Relaxed structures from a DFT study of Pd at the (20-21)[1-210] symmetric tilt grain boundary in hcp Ru

They can include metastable forms and reference structures, such as a clean host or a free molecule. Learned potentials proposed many of the starting structures, and made any amorphous part.

A periodic cell (PdRu131), relaxed in r2SCAN with the first 18 atoms held:
132
Lattice="8.1123 0 0 -4.0562 8.8405 0 0 0 25.0707" pbc="T T T"
Ru 1.352 1.648 0
Ru 4.056 1.648 0
Ru 6.76 1.648 0
Ru -1.352 8.221 0
Ru 1.352 8.221 0
Ru 4.056 8.221 0
Ru -1.352 4.112 1.175
Ru 1.352 4.112 1.175
Ru 4.056 4.112 1.175
Ru -2.704 6.351 1.331
Ru 0 6.351 1.331
Ru 2.704 6.351 1.331
Ru -2.704 6.351 23.74
Ru 0 6.351 23.74
Ru 2.704 6.351 23.74
Ru -1.352 4.112 23.895
Ru 1.352 4.112 23.895
Ru 4.056 4.112 23.895
Ru 1.349 0.003 2.204
Ru 4.053 0.002 2.204
Ru 6.757 0.003 2.204
Ru 0 2.247 2.366
Ru 2.704 2.247 2.366
Ru 5.408 2.247 2.366
Ru -0.001 4.712 3.387
Ru 2.703 4.712 3.387
Ru 5.407 4.713 3.387
Ru -1.353 6.992 3.518
Ru 1.351 6.992 3.518
Ru 4.055 6.992 3.516
Ru -0.003 0.611 4.479
Ru 2.701 0.611 4.479
Ru 5.405 0.611 4.479
Ru 1.353 2.861 4.657
Ru 4.056 2.861 4.656
Ru 6.76 2.862 4.658
Ru -1.357 5.349 5.613
Ru 1.349 5.349 5.613
Ru 4.052 5.348 5.608
Ru -2.705 7.607 5.803
Ru 0.001 7.608 5.799
Ru 2.705 7.607 5.803
Ru 1.349 1.228 6.727
Ru 4.053 1.227 6.725
Ru 6.756 1.228 6.727
Ru 0.001 3.484 6.914
Ru 2.705 3.489 6.916
Ru 5.409 3.489 6.916
Ru -2.701 5.978 7.879
Ru -0.003 5.972 7.873
Ru 2.696 5.978 7.879
Ru -1.352 8.229 8.045
Ru 1.351 8.229 8.045
Ru 4.056 8.227 8.047
Ru -0.003 1.836 9.015
Ru 2.702 1.846 9.009
Ru 5.403 1.846 9.009
Ru -1.354 4.113 9.143
Ru 1.351 4.113 9.143
Ru 4.055 4.117 9.148
Ru -1.36 6.582 10.132
Ru 1.354 6.582 10.133
Ru 4.053 6.588 10.162
Ru 4.056 0.01 10.319
Ru -2.699 8.831 10.326
Ru 2.699 8.831 10.326
Ru 1.351 2.479 11.205
Ru 4.051 2.482 11.212
Ru 6.751 2.479 11.204
Ru -0.001 4.7 11.366
Ru 2.699 4.728 11.355
Ru 5.411 4.728 11.354
Ru -0.001 0.62 12.536
Ru 2.666 0.626 12.536
Ru 5.442 0.627 12.536
Pd -0.005 7.141 12.535
Ru -2.75 7.179 12.535
Ru 2.74 7.181 12.534
Ru -0.001 4.702 13.706
Ru 2.699 4.73 13.717
Ru 5.411 4.729 13.717
Ru 1.353 2.48 13.866
Ru 4.052 2.482 13.858
Ru 6.752 2.48 13.865
Ru -2.7 8.832 14.745
Ru 2.698 8.831 14.745
Ru 4.056 0.011 14.753
Ru -1.359 6.583 14.939
Ru 1.354 6.583 14.938
Ru 4.054 6.589 14.909
Ru -1.354 4.113 15.928
Ru 1.351 4.113 15.928
Ru 4.055 4.117 15.923
Ru -0.002 1.836 16.055
Ru 2.704 1.846 16.061
Ru 5.404 1.846 16.061
Ru -1.353 8.23 17.027
Ru 1.351 8.23 17.026
Ru 4.055 8.227 17.025
Ru -2.701 5.979 17.192
Ru -0.002 5.973 17.198
Ru 2.696 5.979 17.192
Ru 0 3.485 18.157
Ru 2.705 3.49 18.155
Ru 5.408 3.49 18.155
Ru 1.35 1.228 18.343
Ru 4.053 1.228 18.345
Ru 6.756 1.228 18.343
Ru -2.705 7.608 19.268
Ru 0 7.609 19.273
Ru 2.705 7.608 19.268
Ru -1.356 5.35 19.457
Ru 1.35 5.35 19.457
Ru 4.053 5.348 19.462
Ru 1.352 2.861 20.413
Ru 4.056 2.861 20.415
Ru 6.76 2.862 20.413
Ru -0.002 0.611 20.591
Ru 2.702 0.611 20.591
Ru 5.407 0.612 20.591
Ru -1.353 6.993 21.554
Ru 1.351 6.993 21.554
Ru 4.055 6.993 21.555
Ru -0.001 4.713 21.683
Ru 2.703 4.713 21.683
Ru 5.407 4.713 21.683
Ru -0.001 2.247 22.704
Ru 2.703 2.247 22.705
Ru 5.407 2.247 22.705
Ru 1.35 0.003 22.867
Ru 4.054 0.002 22.867
Ru 6.758 0.003 22.867

A periodic cell (PdRu131), relaxed in r2SCAN with the first 18 atoms held:
132
Lattice="8.1123 0 0 -4.0562 8.8405 0 0 0 25.0707" pbc="T T T"
Ru 1.352 1.648 0
Ru 4.056 1.648 0
Ru 6.76 1.648 0
Ru -1.352 8.221 0
Ru 1.352 8.221 0
Ru 4.056 8.221 0
Ru -1.352 4.112 1.175
Ru 1.352 4.112 1.175
Ru 4.056 4.112 1.175
Ru -2.704 6.351 1.331
Ru 0 6.351 1.331
Ru 2.704 6.351 1.331
Ru -2.704 6.351 23.74
Ru 0 6.351 23.74
Ru 2.704 6.351 23.74
Ru -1.352 4.112 23.895
Ru 1.352 4.112 23.895
Ru 4.056 4.112 23.895
Ru 1.349 0.004 2.204
Ru 4.053 0.005 2.206
Ru 6.758 0.004 2.206
Ru 0 2.248 2.366
Ru 2.704 2.248 2.366
Ru 5.408 2.248 2.365
Ru -0.002 4.715 3.386
Ru 2.704 4.715 3.387
Ru 5.407 4.713 3.385
Ru -1.353 6.995 3.517
Ru 1.351 6.995 3.518
Ru 4.056 6.995 3.518
Ru -0.003 0.616 4.479
Ru 2.701 0.615 4.479
Ru 5.405 0.616 4.475
Ru 1.352 2.866 4.657
Ru 4.057 2.864 4.663
Ru 6.759 2.864 4.663
Ru -1.354 5.355 5.614
Ru 1.348 5.355 5.613
Ru 4.051 5.356 5.614
Ru -2.704 7.614 5.801
Ru 0.001 7.619 5.803
Ru 2.704 7.619 5.804
Ru 1.348 1.235 6.731
Ru 4.043 1.24 6.74
Ru 6.766 1.24 6.74
Ru 0.003 3.495 6.913
Ru 2.703 3.495 6.913
Ru 5.409 3.497 6.915
Ru -2.707 5.979 7.872
Ru -0.004 5.983 7.867
Ru 2.701 5.983 7.867
Ru 1.352 8.227 8.05
Ru -1.353 8.227 8.05
Ru 4.057 8.227 8.05
Ru -0.016 1.848 8.989
Ru 2.714 1.848 8.988
Ru 5.404 1.85 9.016
Ru -1.349 4.129 9.146
Ru 4.05 4.13 9.145
Ru 1.351 4.158 9.148
Ru -1.36 6.599 10.159
Ru 1.349 6.608 10.162
Ru 4.058 6.599 10.16
Ru 4.052 0.004 10.327
Ru 6.763 0.004 10.328
Ru -2.704 8.818 10.339
Ru 4.071 2.491 11.21
Ru 6.734 2.491 11.21
Pd 1.346 2.502 11.252
Ru 5.407 4.737 11.35
Ru -0.019 4.77 11.346
Ru 2.721 4.769 11.346
Ru -0.028 0.59 12.546
Ru 2.728 0.59 12.546
Ru 5.407 0.607 12.539
Ru -2.708 7.184 12.54
Ru -0.002 7.184 12.544
Ru 2.696 7.184 12.544
Ru -0.001 4.712 13.71
Ru 2.703 4.71 13.709
Ru 5.407 4.711 13.711
Ru 1.348 2.468 13.895
Ru 4.055 2.47 13.871
Ru 6.754 2.471 13.871
Ru -2.705 8.813 14.744
Ru -0.001 8.819 14.745
Ru 2.703 8.819 14.745
Ru -1.354 6.575 14.906
Ru 1.351 6.576 14.906
Ru 4.054 6.574 14.905
Ru -1.354 4.116 15.926
Ru 1.351 4.119 15.932
Ru 4.055 4.116 15.926
Ru 0 1.836 16.053
Ru 2.7 1.835 16.052
Ru 5.406 1.831 16.061
Ru -1.352 8.217 17.019
Ru 1.35 8.214 17.025
Ru 4.054 8.216 17.019
Ru -2.707 5.966 17.198
Ru -0.004 5.964 17.2
Ru 2.702 5.964 17.199
Ru -0.001 3.477 18.155
Ru 2.705 3.477 18.155
Ru 5.409 3.478 18.156
Ru 1.349 1.218 18.341
Ru 4.054 1.218 18.344
Ru 6.756 1.218 18.344
Ru -2.704 7.603 19.27
Ru 0 7.602 19.269
Ru 2.705 7.602 19.27
Ru -1.355 5.344 19.456
Ru 1.349 5.343 19.455
Ru 4.053 5.343 19.456
Ru 1.352 2.856 20.411
Ru 4.056 2.856 20.413
Ru 6.76 2.856 20.412
Ru -0.001 0.607 20.59
Ru 2.702 0.606 20.59
Ru 5.407 0.606 20.59
Ru -1.353 6.989 21.553
Ru 1.351 6.989 21.553
Ru 4.055 6.989 21.553
Ru -0.002 4.709 21.683
Ru 2.703 4.709 21.683
Ru 5.407 4.71 21.682
Ru -0.001 2.244 22.705
Ru 2.703 2.244 22.705
Ru 5.407 2.245 22.705
Ru 1.35 0.001 22.866
Ru 4.054 0.001 22.866
Ru 6.758 0.001 22.866

A periodic cell (PdRu131), relaxed in r2SCAN with the first 18 atoms held:
132
Lattice="8.1123 0 0 -4.0562 8.8405 0 0 0 25.0707" pbc="T T T"
Ru 1.352 1.648 0
Ru 4.056 1.648 0
Ru 6.76 1.648 0
Ru -1.352 8.221 0
Ru 1.352 8.221 0
Ru 4.056 8.221 0
Ru -1.352 4.112 1.175
Ru 1.352 4.112 1.175
Ru 4.056 4.112 1.175
Ru -2.704 6.351 1.331
Ru 0 6.351 1.331
Ru 2.704 6.351 1.331
Ru -2.704 6.351 23.74
Ru 0 6.351 23.74
Ru 2.704 6.351 23.74
Ru -1.352 4.112 23.895
Ru 1.352 4.112 23.895
Ru 4.056 4.112 23.895
Ru 1.349 0.003 2.203
Ru 4.053 0.002 2.204
Ru 6.757 0.003 2.203
Ru 0 2.247 2.365
Ru 2.704 2.247 2.367
Ru 5.408 2.247 2.367
Ru -0.001 4.713 3.387
Ru 2.703 4.713 3.387
Ru 5.407 4.713 3.387
Ru -1.353 6.993 3.518
Ru 1.351 6.993 3.518
Ru 4.056 6.994 3.516
Ru -0.003 0.613 4.481
Ru 2.701 0.613 4.481
Ru 5.405 0.613 4.481
Ru 1.354 2.864 4.659
Ru 4.056 2.861 4.651
Ru 6.758 2.864 4.659
Ru 4.052 5.349 5.613
Ru -1.356 5.352 5.614
Ru 1.348 5.352 5.614
Ru -2.703 7.61 5.802
Ru 0.001 7.609 5.804
Ru 2.705 7.611 5.802
Ru 1.348 1.23 6.727
Ru 4.053 1.23 6.727
Ru 6.757 1.23 6.728
Ru 0.001 3.489 6.914
Ru 2.7 3.493 6.923
Ru 5.413 3.493 6.923
Ru -2.707 5.981 7.869
Ru -0.002 5.973 7.877
Ru 2.701 5.981 7.868
Ru -1.354 8.228 8.048
Ru 1.354 8.229 8.048
Ru 4.057 8.226 8.05
Ru -0.003 1.849 9.014
Ru 2.704 1.843 9.013
Ru 5.402 1.844 9.013
Ru -1.371 4.119 9.13
Ru 1.369 4.119 9.128
Ru 4.055 4.122 9.141
Ru -1.375 6.62 10.153
Ru 1.37 6.62 10.151
Ru 4.053 6.601 10.167
Ru -2.703 8.837 10.325
Ru 0 8.833 10.332
Ru 2.702 8.836 10.325
Ru 1.356 2.457 11.209
Ru 4.051 2.479 11.21
Ru 6.746 2.457 11.21
Pd -0.001 4.717 11.341
Ru 2.723 4.723 11.353
Ru 5.387 4.723 11.352
Ru -0.001 0.607 12.538
Ru 2.702 0.611 12.54
Ru 5.407 0.61 12.54
Ru -2.708 7.184 12.527
Ru 2.699 7.184 12.527
Ru -0.005 7.177 12.553
Ru 2.704 4.721 13.708
Ru 5.407 4.721 13.709
Ru -0.001 4.731 13.777
Ru 1.348 2.479 13.867
Ru 4.053 2.484 13.869
Ru 6.757 2.479 13.867
Ru -2.704 8.828 14.744
Ru -0.001 8.831 14.744
Ru 2.702 8.828 14.744
Ru -1.358 6.592 14.912
Ru 1.354 6.593 14.912
Ru 4.054 6.585 14.905
Ru -1.357 4.123 15.919
Ru 1.354 4.123 15.918
Ru 4.055 4.123 15.928
Ru -0.002 1.839 16.056
Ru 2.703 1.845 16.059
Ru 5.405 1.845 16.059
Ru -1.354 8.224 17.021
Ru 1.352 8.224 17.021
Ru 4.055 8.225 17.021
Ru -2.708 5.972 17.2
Ru -0.003 5.974 17.2
Ru 2.703 5.972 17.2
Ru 0 3.485 18.155
Ru 2.707 3.484 18.16
Ru 5.407 3.483 18.16
Ru 1.349 1.227 18.342
Ru 4.053 1.225 18.342
Ru 6.758 1.227 18.342
Ru -2.704 7.608 19.269
Ru 0 7.609 19.27
Ru 2.704 7.608 19.269
Ru -1.355 5.348 19.456
Ru 1.349 5.348 19.455
Ru 4.053 5.349 19.456
Ru 1.351 2.861 20.412
Ru 4.056 2.86 20.412
Ru 6.761 2.861 20.412
Ru -0.001 0.61 20.59
Ru 2.702 0.611 20.591
Ru 5.407 0.611 20.591
Ru -1.353 6.992 21.553
Ru 1.351 6.992 21.552
Ru 4.055 6.992 21.553
Ru -0.001 4.712 21.683
Ru 2.703 4.712 21.683
Ru 5.407 4.712 21.683
Ru -0.001 2.246 22.705
Ru 2.704 2.246 22.705
Ru 5.407 2.246 22.705
Ru 1.35 0.002 22.866
Ru 4.054 0.002 22.866
Ru 6.758 0.002 22.866

A periodic cell (PdRu131), relaxed in r2SCAN with the first 18 atoms held:
132
Lattice="8.1123 0 0 -4.0562 8.8405 0 0 0 25.0707" pbc="T T T"
Ru 1.352 1.648 0
Ru 4.056 1.648 0
Ru 6.76 1.648 0
Ru -1.352 8.221 0
Ru 1.352 8.221 0
Ru 4.056 8.221 0
Ru -1.352 4.112 1.175
Ru 1.352 4.112 1.175
Ru 4.056 4.112 1.175
Ru -2.704 6.351 1.331
Ru 0 6.351 1.331
Ru 2.704 6.351 1.331
Ru -2.704 6.351 23.74
Ru 0 6.351 23.74
Ru 2.704 6.351 23.74
Ru -1.352 4.112 23.895
Ru 1.352 4.112 23.895
Ru 4.056 4.112 23.895
Ru 1.349 0.002 2.204
Ru 4.053 0.003 2.204
Ru 6.756 0.002 2.204
Ru 0 2.247 2.365
Ru 2.704 2.248 2.366
Ru 5.408 2.248 2.366
Ru -0.001 4.713 3.388
Ru 2.702 4.714 3.388
Ru 5.408 4.715 3.388
Ru -1.354 6.994 3.518
Ru 1.352 6.994 3.519
Ru 4.055 6.992 3.514
Ru -0.003 0.61 4.479
Ru 2.701 0.613 4.48
Ru 5.404 0.613 4.48
Ru 1.352 2.863 4.658
Ru 4.056 2.862 4.659
Ru 6.759 2.863 4.658
Ru -1.356 5.352 5.615
Ru 1.348 5.353 5.615
Ru 4.052 5.351 5.616
Ru -2.7 7.616 5.811
Ru 0 7.613 5.802
Ru 2.7 7.616 5.811
Ru 1.347 1.234 6.724
Ru 4.052 1.227 6.731
Ru 6.756 1.234 6.724
Ru 0.001 3.486 6.917
Ru 2.7 3.489 6.914
Ru 5.412 3.489 6.914
Ru -2.706 5.973 7.872
Ru -0.004 5.981 7.878
Ru 2.699 5.972 7.871
Ru -1.364 8.227 8.038
Ru 1.364 8.227 8.037
Ru 4.056 8.224 8.051
Ru -0.004 1.857 9.007
Ru 2.689 1.879 9.004
Ru 5.416 1.88 9.003
Ru -1.357 4.125 9.148
Ru 1.353 4.125 9.148
Ru 4.054 4.125 9.141
Ru -1.368 6.552 10.177
Ru 1.363 6.551 10.177
Ru 4.053 6.571 10.172
Ru -2.741 8.825 10.319
Pd 0 8.815 10.317
Ru 2.74 8.825 10.319
Ru 1.343 2.475 11.201
Ru 4.05 2.492 11.206
Ru 6.756 2.475 11.202
Ru -0.002 4.715 11.375
Ru 2.709 4.711 11.373
Ru 5.399 4.712 11.373
Ru -0.002 0.607 12.536
Ru 2.692 0.607 12.541
Ru 5.417 0.608 12.541
Ru -2.71 7.181 12.533
Ru 2.7 7.181 12.532
Ru -0.005 7.164 12.578
Ru -0.001 4.716 13.729
Ru 2.701 4.721 13.722
Ru 5.409 4.72 13.722
Ru 1.351 2.476 13.865
Ru 4.052 2.477 13.865
Ru 6.755 2.476 13.866
Ru -2.702 8.832 14.739
Ru -0.001 8.831 14.743
Ru 2.701 8.831 14.739
Ru -1.351 6.586 14.91
Ru 1.347 6.586 14.911
Ru 4.054 6.588 14.909
Ru -1.354 4.118 15.929
Ru 1.351 4.117 15.929
Ru 4.055 4.117 15.927
Ru -0.002 1.838 16.055
Ru 2.702 1.838 16.056
Ru 5.406 1.838 16.056
Ru -1.355 8.22 17.02
Ru 1.352 8.221 17.02
Ru 4.055 8.22 17.021
Ru -2.708 5.97 17.2
Ru -0.002 5.97 17.198
Ru 2.703 5.97 17.2
Ru 0.001 3.483 18.155
Ru 2.705 3.482 18.157
Ru 5.408 3.482 18.156
Ru 1.349 1.224 18.341
Ru 4.053 1.224 18.342
Ru 6.757 1.224 18.341
Ru -2.703 7.607 19.269
Ru 0 7.606 19.269
Ru 2.704 7.607 19.269
Ru -1.355 5.347 19.456
Ru 1.349 5.347 19.456
Ru 4.053 5.348 19.456
Ru 1.352 2.859 20.412
Ru 4.056 2.859 20.412
Ru 6.76 2.859 20.412
Ru -0.002 0.609 20.59
Ru 2.703 0.609 20.59
Ru 5.407 0.609 20.59
Ru -1.353 6.991 21.553
Ru 1.351 6.992 21.553
Ru 4.055 6.992 21.553
Ru -0.001 4.711 21.683
Ru 2.704 4.711 21.683
Ru 5.407 4.711 21.683
Ru -0.001 2.246 22.704
Ru 2.703 2.245 22.705
Ru 5.407 2.245 22.705
Ru 1.35 0.002 22.866
Ru 4.054 0.001 22.866
Ru 6.758 0.002 22.867

A periodic cell (PdRu131), relaxed in r2SCAN with the first 18 atoms held:
132
Lattice="8.1123 0 0 -4.0562 8.8405 0 0 0 25.0707" pbc="T T T"
Ru 1.352 1.648 0
Ru 4.056 1.648 0
Ru 6.76 1.648 0
Ru -1.352 8.221 0
Ru 1.352 8.221 0
Ru 4.056 8.221 0
Ru -1.352 4.112 1.175
Ru 1.352 4.112 1.175
Ru 4.056 4.112 1.175
Ru -2.704 6.351 1.331
Ru 0 6.351 1.331
Ru 2.704 6.351 1.331
Ru -2.704 6.351 23.74
Ru 0 6.351 23.74
Ru 2.704 6.351 23.74
Ru -1.352 4.112 23.895
Ru 1.352 4.112 23.895
Ru 4.056 4.112 23.895
Ru 1.349 0.002 2.205
Ru 4.053 0.001 2.206
Ru 6.758 0.002 2.205
Ru -0.002 2.246 2.366
Ru 2.706 2.245 2.366
Ru 5.408 2.242 2.357
Ru -0.001 4.711 3.386
Ru 2.702 4.711 3.386
Ru 5.407 4.707 3.386
Ru -1.352 6.99 3.518
Ru 1.351 6.987 3.52
Ru 4.055 6.99 3.518
Ru -0.003 0.609 4.481
Ru 2.701 0.609 4.481
Ru 5.405 0.608 4.479
Ru 1.352 2.861 4.659
Ru 4.052 2.865 4.669
Ru 6.764 2.865 4.668
Ru 1.348 5.345 5.621
Ru -1.356 5.351 5.613
Ru 4.053 5.351 5.613
Ru -2.704 7.604 5.805
Ru -0.002 7.606 5.802
Ru 2.706 7.607 5.802
Ru 1.348 1.228 6.731
Ru 4.053 1.218 6.727
Ru 6.756 1.218 6.728
Ru -0.016 3.478 6.899
Ru 2.723 3.478 6.899
Ru 5.409 3.476 6.918
Ru -2.707 5.982 7.871
Ru -0.018 5.997 7.862
Ru 2.715 5.997 7.862
Ru -1.353 8.221 8.052
Ru 1.352 8.218 8.057
Ru 4.057 8.221 8.052
Ru -0.015 1.802 9.025
Ru 2.713 1.801 9.025
Ru 5.405 1.835 9.014
Ru -1.384 4.121 9.141
Pd 1.351 4.114 9.126
Ru 4.085 4.12 9.141
Ru -1.349 6.574 10.175
Ru 1.349 6.614 10.18
Ru 4.048 6.575 10.175
Ru -2.705 8.822 10.336
Ru -0.001 8.83 10.336
Ru 2.703 8.83 10.334
Ru 1.347 2.473 11.212
Ru 4.054 2.476 11.203
Ru 6.751 2.477 11.203
Ru 0.008 4.7 11.378
Ru 2.693 4.7 11.376
Ru 5.406 4.717 11.368
Ru 0.002 0.618 12.541
Ru 2.698 0.618 12.541
Ru 5.407 0.614 12.541
Ru -2.709 7.19 12.539
Ru -0.007 7.194 12.532
Ru 2.701 7.194 12.532
Ru -0.007 4.739 13.714
Ru 2.709 4.74 13.713
Ru 5.408 4.733 13.717
Ru 1.349 2.492 13.867
Ru 4.052 2.491 13.864
Ru 6.757 2.49 13.864
Ru 4.055 0 14.743
Ru 6.759 -0.001 14.743
Ru -2.705 8.839 14.745
Ru -1.355 6.599 14.911
Ru 1.35 6.598 14.908
Ru 4.056 6.599 14.911
Ru -1.351 4.127 15.924
Ru 1.351 4.126 15.922
Ru 4.053 4.127 15.924
Ru -0.002 1.848 16.057
Ru 2.703 1.849 16.058
Ru 5.406 1.85 16.055
Ru -1.353 8.23 17.022
Ru 1.351 8.23 17.02
Ru 4.054 8.23 17.023
Ru -2.707 5.979 17.197
Ru -0.002 5.979 17.197
Ru 2.701 5.979 17.197
Ru 0 3.491 18.154
Ru 2.705 3.491 18.154
Ru 5.409 3.491 18.154
Ru 1.349 1.232 18.342
Ru 4.053 1.232 18.341
Ru 6.757 1.231 18.341
Ru -2.704 7.613 19.268
Ru 0 7.613 19.268
Ru 2.705 7.613 19.268
Ru -1.355 5.353 19.455
Ru 1.349 5.353 19.455
Ru 4.053 5.353 19.455
Ru 1.352 2.865 20.411
Ru 4.056 2.865 20.411
Ru 6.76 2.865 20.411
Ru -0.002 0.614 20.589
Ru 2.703 0.614 20.589
Ru 5.407 0.614 20.59
Ru -1.353 6.995 21.553
Ru 1.351 6.995 21.553
Ru 4.055 6.995 21.553
Ru -0.001 4.715 21.683
Ru 2.703 4.715 21.683
Ru 5.407 4.715 21.683
Ru -0.001 2.248 22.703
Ru 2.703 2.248 22.703
Ru 5.407 2.248 22.703
Ru 1.35 0.004 22.867
Ru 4.054 0.004 22.867
Ru 6.758 0.004 22.867

A periodic cell (PdRu131), relaxed in r2SCAN with the first 18 atoms held:
132
Lattice="8.1123 0 0 -4.0562 8.8405 0 0 0 25.0707" pbc="T T T"
Ru 1.352 1.648 0
Ru 4.056 1.648 0
Ru 6.76 1.648 0
Ru -1.352 8.221 0
Ru 1.352 8.221 0
Ru 4.056 8.221 0
Ru -1.352 4.112 1.175
Ru 1.352 4.112 1.175
Ru 4.056 4.112 1.175
Ru -2.704 6.351 1.331
Ru 0 6.351 1.331
Ru 2.704 6.351 1.331
Ru -2.704 6.351 23.74
Ru 0 6.351 23.74
Ru 2.704 6.351 23.74
Ru -1.352 4.112 23.895
Ru 1.352 4.112 23.895
Ru 4.056 4.112 23.895
Ru 1.349 0.003 2.203
Ru 4.053 0.003 2.204
Ru 6.758 0.004 2.204
Ru 0 2.248 2.366
Ru 2.704 2.248 2.366
Ru 5.408 2.247 2.365
Ru -0.002 4.714 3.387
Ru 2.703 4.713 3.387
Ru 5.407 4.712 3.384
Ru -1.353 6.991 3.52
Ru 1.351 6.993 3.515
Ru 4.056 6.991 3.52
Ru -0.003 0.613 4.479
Ru 2.701 0.613 4.479
Ru 5.405 0.612 4.478
Ru 1.352 2.864 4.659
Ru 4.056 2.866 4.66
Ru 6.76 2.865 4.66
Ru -1.35 5.357 5.622
Ru 1.348 5.353 5.617
Ru 4.046 5.357 5.622
Ru -2.704 7.614 5.802
Ru 0 7.613 5.8
Ru 2.705 7.613 5.8
Ru 1.349 1.226 6.731
Ru 4.052 1.232 6.725
Ru 6.757 1.232 6.724
Ru 0.002 3.483 6.916
Ru 2.704 3.483 6.916
Ru 5.409 3.491 6.918
Ru -2.708 5.978 7.876
Ru -0.007 5.973 7.858
Ru 2.704 5.973 7.858
Ru 1.353 8.255 8.031
Ru -1.35 8.229 8.053
Ru 4.053 8.229 8.053
Ru 0.001 1.847 9.013
Ru 2.697 1.847 9.011
Ru 5.405 1.851 9.012
Ru -1.356 4.128 9.144
Ru 4.057 4.129 9.143
Ru 1.35 4.1 9.154
Ru -1.387 6.593 10.175
Pd 1.349 6.606 10.175
Ru 4.084 6.593 10.175
Ru 1.352 0.003 10.33
Ru 4.043 0.033 10.318
Ru 6.771 0.031 10.318
Ru 1.346 2.483 11.209
Ru 4.05 2.489 11.212
Ru 6.755 2.489 11.213
Ru -0.02 4.704 11.37
Ru 2.721 4.704 11.37
Ru 5.407 4.717 11.367
Ru -0.008 0.61 12.538
Ru 2.708 0.61 12.538
Ru 5.406 0.606 12.534
Ru -2.709 7.186 12.528
Ru -0.009 7.182 12.577
Ru 2.702 7.183 12.576
Ru -0.002 4.712 13.713
Ru 2.705 4.712 13.713
Ru 5.407 4.718 13.717
Ru 1.348 2.478 13.866
Ru 4.054 2.476 13.869
Ru 6.755 2.476 13.869
Ru -2.705 8.829 14.742
Ru -0.001 8.83 14.749
Ru 2.704 8.829 14.749
Ru -1.35 6.585 14.905
Ru 1.35 6.578 14.903
Ru 4.051 6.585 14.905
Ru -1.354 4.12 15.928
Ru 1.351 4.117 15.93
Ru 4.055 4.12 15.928
Ru -0.001 1.84 16.058
Ru 2.702 1.839 16.058
Ru 5.406 1.834 16.058
Ru -1.354 8.219 17.02
Ru 1.351 8.217 17.021
Ru 4.056 8.219 17.019
Ru -2.707 5.969 17.203
Ru -0.004 5.97 17.2
Ru 2.703 5.97 17.2
Ru 0 3.482 18.156
Ru 2.705 3.482 18.155
Ru 5.409 3.48 18.155
Ru 1.349 1.222 18.342
Ru 4.052 1.223 18.342
Ru 6.757 1.223 18.342
Ru -2.704 7.607 19.27
Ru 0 7.606 19.269
Ru 2.704 7.606 19.269
Ru -1.355 5.347 19.455
Ru 1.349 5.347 19.456
Ru 4.053 5.347 19.455
Ru 1.352 2.859 20.412
Ru 4.056 2.859 20.412
Ru 6.76 2.859 20.412
Ru -0.002 0.609 20.59
Ru 2.703 0.609 20.59
Ru 5.407 0.609 20.59
Ru -1.353 6.991 21.553
Ru 1.351 6.991 21.553
Ru 4.055 6.991 21.553
Ru -0.001 4.71 21.683
Ru 2.703 4.71 21.683
Ru 5.407 4.711 21.683
Ru -0.001 2.245 22.705
Ru 2.703 2.245 22.705
Ru 5.407 2.245 22.704
Ru 1.35 0.002 22.866
Ru 4.054 0.001 22.866
Ru 6.758 0.002 22.866
